DFT results

PBEsol on r²SCAN geometries predicts that Re migration by the vacancy mechanism in HfC (Fm-3m) (on Hf's site, paired with a vacancy of Hf) (remark: the same calculation in r2SCAN missed its lab check; a lower path may be missing) has an activation energy of diffusion at a fixed vacancy concentration of 4.23 eV. r²SCAN predicts that Sn migration by the vacancy mechanism in WC (P-6m2) (on C's site, paired with a vacancy of C) (remark: this method missed its lab check; an upper bound) has an activation energy of diffusion at a fixed vacancy concentration of 3.61 eV. PBEsol on r²SCAN geometries predicts that vacancy-mediated Os diffusion in orthorhombic titanium disilicide (TiSi2) (Cmcm) (on the Ti site, paired with a V_Ti, axes a < c < b) (remark: the same calculation in r2SCAN missed its lab check; an upper bound) has an activation energy of diffusion at a fixed vacancy concentration of 4.27 eV. PBEsol on r²SCAN geometries gives Sb migration by the vacancy mechanism in TiC (Fm-3m) (on C's site, paired with a vacancy of C) (remark: the same calculation in r2SCAN missed its lab check) an activation energy of diffusion at a fixed vacancy concentration of 2.73 eV. RPBE on r²SCAN geometries gives vacancy-mediated Ga diffusion in cubic gold dialuminide (AuAl2) (Fm-3m) (substitutional on the Al site, paired with V_Al) (remark: the same calculation in r2SCAN missed its lab check) an activation energy of diffusion at a fixed vacancy concentration of 0.78 eV. RPBE on r²SCAN geometries predicts that vacancy-mediated In diffusion in hexagonal molybdenum monophosphide (MoP) (P-6m2) (substitutional on the P site, paired with V_P) (remark: the same calculation in r2SCAN missed its lab check) has an activation energy of diffusion at a fixed vacancy concentration of 1.77 eV. optB86b-vdW on r²SCAN geometries predicts that vacancy-mediated Pt diffusion in hexagonal tantalum(III) nitride (TaN) (P-62m) (substitutional on the Ta site, paired with V_Ta) (remark: the same calculation in r2SCAN missed its lab check; may not be converged with the cell's size) has an activation energy of diffusion at a fixed vacancy concentration of 3.54 eV. RPBE on r²SCAN geometries predicts that vacancy-mediated Cd diffusion in cubic nickel monoaluminide (NiAl) (Pm-3m) (substitutional on the Ni site, paired with V_Ni) (remark: the same calculation in r2SCAN missed its lab check; an upper bound) has an activation energy of diffusion at a fixed vacancy concentration of 2.28 eV. RPBE on r²SCAN geometries predicts that vacancy-mediated Sb diffusion in cubic zirconium(III) nitride (ZrN) (Fm-3m) (substitutional on the Zr site, paired with V_Zr) (remark: the same calculation in r2SCAN missed its lab check) has an activation energy of diffusion at a fixed vacancy concentration of 3.40 eV. PBEsol on r²SCAN geometries predicts that vacancy-mediated Os diffusion in hexagonal niobium(III) nitride (NbN) (P-6m2) (substitutional on the Nb site, paired with V_Nb) (remark: the same calculation in r2SCAN missed its lab check) has an activation energy of diffusion at a fixed vacancy concentration of 2.33 eV. optB86b-vdW on r²SCAN geometries gives vacancy-mediated Be diffusion in tetragonal Ti2CN (I41/amd) (ordered alloy, substitutional on the Ti site, paired with a Ti vacancy) (remark: the same calculation in r2SCAN missed its lab check) an activation energy of diffusion at a fixed vacancy concentration of 3.46 eV. RPBE on r²SCAN geometries predicts that vacancy-mediated In diffusion in cubic ruthenium monosilicide (RuSi) (Pm-3m) (substitutional on the Si site, paired with V_Si) (remark: the same calculation in r2SCAN missed its lab check) has an activation energy of diffusion at a fixed vacancy concentration of 1.92 eV. r²SCAN predicts that vacancy-mediated Zr diffusion in cubic RuTi (Pm-3m) (substitutional on the Ti site, paired with V_Ti) (remark: this method missed its lab check; an upper bound) has an activation energy of diffusion at a fixed vacancy concentration of 2.46 eV. optB86b-vdW on r²SCAN geometries gives Mg migration by the vacancy mechanism in Ti3SiC2 (P63/mmc) (on Si's site, paired with a vacancy of Si) (remark: the same calculation in r2SCAN missed its lab check) an activation energy of diffusion at a fixed vacancy concentration of 1.13 eV. RPBE on r²SCAN geometries gives Zn migration by the vacancy mechanism in IrO2 (P42/mnm) (on Ir's site, paired with a vacancy of Ir) (remark: the same calculation in r2SCAN missed its lab check; a structure wasn't relaxed in its final electronic state) an activation energy of diffusion at a fixed vacancy concentration of 3.68 eV. RPBE on r²SCAN geometries gives vacancy-mediated Hf diffusion in cubic trinickel silicide (Ni3Si) (Pm-3m) (from substitutional Hf on the Ni sublattice plus an Ni vacancy, the most stable pair having Hf on an Si site) (remark: the same calculation in r2SCAN missed its lab check; an upper bound) an activation energy of diffusion at a fixed vacancy concentration of 0.54 eV. r²SCAN predicts that Mg migration by the vacancy mechanism in Ti5Si3 (P63/mcm) (on Ti's site, paired with a vacancy of Ti) (remark: this method missed its lab check; a structure wasn't relaxed in its final electronic state) has an activation energy of diffusion at a fixed vacancy concentration of 2.73 eV. RPBE on r²SCAN geometries gives vacancy-mediated Zr diffusion in tetragonal dititanium nitride (Ti2N) (P42/mnm) (substitutional on the Ti site, paired with V_Ti) (remark: the same calculation in r2SCAN missed its lab check) an activation energy of diffusion at a fixed vacancy concentration of 2.10 eV. RPBE on r²SCAN geometries predicts that Rh migration by the vacancy mechanism in TiSi (Pnma) (on Si's site, paired with a vacancy of Si, axes b < c < a) (remark: the same calculation in r2SCAN missed its lab check; an upper bound) has an activation energy of diffusion at a fixed vacancy concentration of 1.83 eV. PBEsol on r²SCAN geometries predicts that vacancy-mediated Ga diffusion in cubic ScAl (Pm-3m) (from substitutional Ga on the Sc sublattice plus an Sc vacancy, the most stable pair having Ga on an Al site) (remark: the same calculation in r2SCAN missed its lab check; the whole cell distorts, so it may depend on the cell's size; an upper bound) has an activation energy of diffusion at a fixed vacancy concentration of 0.99 eV. r²SCAN predicts that vacancy-mediated K diffusion in tetragonal tungsten silicide (WSi2) (I4/mmm) (substitutional on the Si site, paired with V_Si) (remark: this method missed its lab check; may not be converged with the cell's size) has an activation energy of diffusion at a fixed vacancy concentration of 0.40 eV. optB86b-vdW on r²SCAN geometries predicts that vacancy-mediated Ru diffusion in cubic trimolybdenum silicide (Mo3Si) (Pm-3n) (substitutional on the Mo site, paired with V_Mo) (remark: the same calculation in r2SCAN missed its lab check; an upper bound) has an activation energy of diffusion at a fixed vacancy concentration of 2.41 eV. RPBE on r²SCAN geometries gives Ag migration by the vacancy mechanism in RhAl (Pm-3m) (on Al's site, paired with a vacancy of Al) (remark: the same calculation in r2SCAN missed its lab check) an activation energy of diffusion at a fixed vacancy concentration of 2.40 eV. optB86b-vdW on r²SCAN geometries predicts that vacancy-mediated Sn diffusion in cubic IrAl (Pm-3m) (substitutional on the Al site, paired with V_Al) (remark: the same calculation in r2SCAN missed its lab check; an upper bound) has an activation energy of diffusion at a fixed vacancy concentration of 1.57 eV. PBEsol on r²SCAN geometries gives vacancy-mediated Bi diffusion in trigonal Ni2Al3 (P-3m1) (from substitutional Bi on the Ni sublattice plus an Ni vacancy, the most stable pair having Bi on an Al site) (remark: the same calculation in r2SCAN missed its lab check; an upper bound) an activation energy of diffusion at a fixed vacancy concentration of 1.08 eV. RPBE on r²SCAN geometries predicts that Zn migration by the vacancy mechanism in VN (P-6m2) (on N's site, paired with a vacancy of N) (remark: the same calculation in r2SCAN missed its lab check; an upper bound; a structure wasn't relaxed in its final electronic state) has an activation energy of diffusion at a fixed vacancy concentration of 2.26 eV. r²SCAN gives Ca migration by the vacancy mechanism in TiB2 (P6/mmm) (on Ti's site, paired with a vacancy of Ti) (remark: this method missed its lab check; may not be converged with the cell's size) an activation energy of diffusion at a fixed vacancy concentration of 6.12 eV. r²SCAN gives vacancy-mediated Hf diffusion in tetragonal niobium trialuminide (NbAl3) (I4/mmm) (substitutional on the Al site, paired with V_Al) (remark: this method missed its lab check; an upper bound) an activation energy of diffusion at a fixed vacancy concentration of 1.18 eV. RPBE on r²SCAN geometries predicts that Fe migration by the vacancy mechanism in Pd2Si (P-62m) (on Pd's site, paired with a vacancy of Pd) (remark: the same calculation in r2SCAN missed its lab check; a lower path may be missing) has an activation energy of diffusion at a fixed vacancy concentration of 0.80 eV. optB86b-vdW on r²SCAN geometries predicts that vacancy-mediated Hf diffusion in cubic cobalt disilicide (CoSi2) (Fm-3m) (from substitutional Hf on the Co sublattice plus an Co vacancy, the most stable pair having Hf on an Si site) (remark: the same calculation in r2SCAN missed its lab check; a structure wasn't relaxed in its final electronic state; an upper bound) has an activation energy of diffusion at a fixed vacancy concentration of 1.58 eV. optB86b-vdW on r²SCAN geometries gives Hf migration by the vacancy mechanism in Al3Sc (Pm-3m) (starting from Hf on Al's site and a vacancy of Al, whose lowest pair has Hf moved to Sc's site) (remark: the same calculation in r2SCAN missed its lab check; an upper bound) an activation energy of diffusion at a fixed vacancy concentration of 0.97 eV. RPBE on r²SCAN geometries gives vacancy-mediated Sn diffusion in cubic zirconium(IV) carbide (ZrC) (Fm-3m) (substitutional on the Zr site, paired with V_Zr) (remark: the same calculation in r2SCAN missed its lab check; a lower path may be missing) an activation energy of diffusion at a fixed vacancy concentration of 3.04 eV.